We ran HSE06 ΔSCF on r²SCAN geometries on an O atom (neighbours Ga at 1.88 Å (which has 5 O), Zn at 1.97 Å (4 O), Zn at 1.98 Å (3 O), Zn at 1.98 Å (3 O); 2.61 Å from the defect) at an O vacancy (charge 0; the missing O was bonded to 1 Ga and 2 Zn; nearest metals Ga at 1.5 Å, Zn at 1.5 Å, Zn at 2.1 Å, Ga at 3.2 Å and Zn at 3.4 Å) in amorphous gallium zinc oxide with an atomic Ga:Zn ratio of 1:2 (remark: not checked against measurements; a learned potential made the glass) and found that its O 1s core-level binding energy shift relative to the O average in the defect-free film is -0.05 eV. We ran HSE06+D3(BJ)//r²SCAN+rVV10 on Ag_1 on clean InP(110) (remark: the same calculation in r2SCAN+rVV10 missed its lab check on metal adatoms) and found that its energy of adsorption from the free atom (negative for stable adsorption) is -1.785 eV. We ran LC-ωPBE-D3(BJ)/SMD//B3LYP-D4 on the aqueous oxidation of the Si-H bond of Si(GeH3)3-H (a cluster model of SiGe) by H2SO5 (3 further explicit waters, etchant at 1 mol/L, its parts already together, one-step oxidation) (remark: this method missed its lab check) and found that its complexation free energy at 25 °C (reactant complex minus separated reactants) is 27.9 kJ mol⁻¹, its free energy of activation relative to isolated reactants at 25 °C for silicon–oxygen and hydrogen–oxygen bond formation with silicon–hydrogen and oxygen–oxygen bond cleavage and transfer of 2 H is 150.4 kJ mol⁻¹ and its ΔG of the product complex vs. separated reactants (25 °C) is -407.9 kJ mol⁻¹. When gaseous Hf(NMe2)(OMe) (name: (dimethylamido)(methoxo)hafnium) is calculated with binary-encounter-Bethe (BEB) theory on G0W0 levels//ωB97X-D3(BJ) (remark: not checked against measurements), the Maxwellian electron-impact ionization rate coefficient at T_e = 2 eV is 2.8e-15 m³/s, the Maxwellian electron-impact ionization rate coefficient at T_e = 3 eV is 1.2e-14 m³/s, the Maxwellian electron-impact ionization rate coefficient at T_e = 5 eV is 4.6e-14 m³/s and the Maxwellian electron-impact ionization rate coefficient at T_e = 10 eV is 1.7e-13 m³/s. When a vacancy of C next to a vacancy of Si in 4H-SiC (space group P63mc) (in its lowest form at each charge) is calculated with DFT-HSE06 (remark: the spin is unsure; not checked against measurements), the minimum principal component of the elastic dipole tensor for q = 0 (positive = expansive) is -5.4 eV, the intermediate eigenvalue of the elastic dipole tensor in charge state 0 (positive for lattice expansion) is -5.2 eV and the largest principal value of the elastic dipole tensor in charge state 0 (positive for lattice expansion) is 4.6 eV. We ran DFT-r2SCAN on a N dopant on an O site next to an Y dopant on a Hf site in HfO₂ (space group Pca2₁, No. 29) (charge +1, at a 3-fold site of O, C1 symmetry, local vibrational mode: the only one, mainly a stretch of O-N) and found that its fraction of the mode's kinetic energy localized on the defect's N atom is 0.56 and its modal KE fraction (O neighbour, 1.38 Å from defect N) is 0.43. When a surface O atom (bonded to Si, and to Si of the adsorbate; level with the adsorbate-free surface's top heavy atom) beside the adsorbed product of the step O-SiH2(NEt2)* + O3 → O-SiH2(NEtCHMe-OOOH)* (earlier: SiH2(NEt2)2 binds at O-H and loses NEt2 as HNEt2) on α-cristobalite SiO₂(101) surface with 4.9 single silanol groups per nm² (at a coverage of 0.61/nm²) is calculated with HSE06 ΔSCF on r²SCAN+rVV10 geometries (remark: its lab check passed, but had no case like this; the product may have lower forms), the O 1s binding energy (referenced to the vacuum level of the adsorbate-free surface, calibrated to one measured line) is 537.65 eV and the E_B(O 1s) − E_B(substrate O 1s) is -0.30 eV. We ran transition-state theory with Eckart tunneling on PBE0-D3(BJ)//ωB97X-D3(BJ) on the gas-phase reaction Hf(CH3)2Cp2 + HOSiH2OSiH2OH → Hf(OSiH2OSiH2OH)(CH3)Cp2 + CH4 (path: direct proton transfer from the second OH; second reactant: a molecular model of a pair of neighbouring silanols; surface modeled: silica) (remark: not checked against measurements) and found that its base-10 logarithm of the limiting high-pressure rate constant k_∞ in cm³ molecule⁻¹ s⁻¹ at 100 °C is -18.3, its base-10 logarithm of the limiting high-pressure rate constant k_∞ in cm³ molecule⁻¹ s⁻¹ at 200 °C is -18.2, its base-10 logarithm of the limiting high-pressure rate constant k_∞ in cm³ molecule⁻¹ s⁻¹ at 300 °C is -18.1 and its base-10 logarithm of the limiting high-pressure rate constant k_∞ in cm³ molecule⁻¹ s⁻¹ at 400 °C is -18.0. When the aqueous cleavage of the Si-Cl bond of Si(SiH3)3-Cl (a cluster model of silicon after a halogen's etch) by H3PO4 (3 further explicit waters, etchant at 1 mol/L, associative path) is calculated with r²SCAN-D4/SMD//B3LYP-D4 (remark: this method missed its lab check; rough, as its top isn't a saddle), the Gibbs free energy of activation ΔG‡ at 25 °C for the greatest climb from the reactants or any previously reached minimum is 48.6 kJ mol⁻¹ and the log10 of the Eyring rate constant per bond (s⁻¹) at 25 °C and 1 M etchant is 4.3. We ran HSE06 on r²SCAN geometries on an O atom (bonded to 1 In, 1 Ga and 1 Zn; 3.33 Å from the defect) at interstitial H (charge -1; as H on metal; nearest metals In at 1.8 Å, Zn at 2.5 Å, Ga at 2.9 Å, In at 3.1 Å and Ga at 3.1 Å) in amorphous InGaZnO4 (cooled at 3 K/ps) (remark: such values missed their lab check; a learned potential made the glass; usually not the lowest form at this charge; includes a lasting rearrangement of the glass) and found that its ¹⁷O quadrupolar coupling constant C_Q is 5.33 MHz. We ran PBEsol (partly with r²SCAN force constants) + T-matrix and Boltzmann transport on a Cl dopant on a N site in c-BN (N_defect = 1E+20 cm-3, zero defect charge) (remark: the same calculation in r2SCAN missed its lab check; from a small supercell, whose images affect the defect strongly) and found that its mean rate of pure mass-difference scattering of phonons by defects at 3 THz is 0.073 ns⁻¹, its mean rate of pure mass-difference scattering of phonons by defects at 4 THz is 0.25 ns⁻¹, its mean rate of pure mass-difference scattering of phonons by defects at 6 THz is 1.6 ns⁻¹, its mean rate of pure mass-difference scattering of phonons by defects at 8 THz is 7.8 ns⁻¹, its mean rate of pure mass-difference scattering of phonons by defects at 12 THz is 110 ns⁻¹ and its mean rate of pure mass-difference scattering of phonons by defects at 16 THz is 77 ns⁻¹. We ran B3LYP-D4/C-PCM on the intermediate in the aqueous cleavage of the Si-O bond of Si(OH)3-OH by acid hydrolysis with H3O⁺ (no further explicit waters, etchant at 1 mol/L, associative path; at this point: adduct) and found that its Si(central)–O(leaving) bond length is 1.925 Å.